transition-state theory on rev-vdW-DF2//r2SCAN+rVV10 predicts that the reaction H* + H* → H2(g) (recombinative desorption) at facing atoms of two dimer rows (Si-H and Si-H) on otherwise clean Si(001)-2×1 (2.36 nm² cell) (remark: r2SCAN+rVV10 missed its lab check on barriers; a bare dimer is flat rather than buckled in some state; a spin crossing wasn't calculated; a state with two lone dangling bonds may have a lower, spin-polarized form; its electronic state is in doubt) has a lg(k/s⁻¹) at 400 °C of -2.7, a lg(k/s⁻¹) at 600 °C of 1.0, a lg(k/s⁻¹) at 800 °C of 3.3 and a lg(k/s⁻¹) at 1000 °C of 5.0. transition-state theory on rev-vdW-DF2//r2SCAN+rVV10 gives the etch step (*O)3Hf(OH) + HF(g) + H2O(g) → (*O)3HfF + H2O(g) + H2O(g) (HF replacing OH, with H2O as the proton's relay; Hf in place of the reacting Si atom) on (101)-oriented α-cristobalite SiO₂ with 4.9 single surface silanol groups per square nanometer (1.63 nm² slab model) (remark: r2SCAN+rVV10 missed its lab check on barriers; a barrierless path may exist; the products lie above the transition state; the saddle may be that of another motion) a log10 of the rate constant of crossing the barrier in s⁻¹ (from an intermediate, 25 °C) of 2.8, a log10 of the rate constant of crossing the barrier in s⁻¹ (from an intermediate, 250 °C) of 7.5 and a log10 of the rate constant of crossing the barrier in s⁻¹ (from an intermediate, 600 °C) of 10.1. transition-state theory on HSE06-D3(BJ)//r2SCAN+rVV10 predicts that the reaction SiHCl3(g) → SiCl3* + H* (dissociative adsorption) at neighbouring atoms of two dimers in one row (bare Ge and bare Ge) on 2×1 reconstruction of the clean Si(001) surface (lateral cell area of 2.36 nm²) (remark: r2SCAN+rVV10 missed its lab check on barriers; a state with two lone dangling bonds may have a lower, spin-polarized form) has a log10(k/s⁻¹) from the adsorbed state at 800 °C of 9.4 and a log10(k/s⁻¹) from the adsorbed state at 1000 °C of 9.8.